According to WC, tetragonal Ta2TiGe2 (P4/mbm, No. 127) (+4.5% shear strain between [001] and [100]) has a density of states within about 0.2 eV of the Fermi level of 0.346 states/eV per atom.
At the r2SCAN level, tetragonal Ag2Pt5Zr (I4/mmm, No. 139) (on the lattice of ZrPt5Cu2) shows a density of states within about 0.2 eV of the Fermi level of 0.442 states/eV per atom, a shear modulus (Hill average) of 90.79 GPa, a Young's modulus (Hill average) of 248.1 GPa, an elastic constant C11 of 413.6 GPa, an elastic constant C12 of 202.6 GPa and an elastic constant C13 of 299.0 GPa.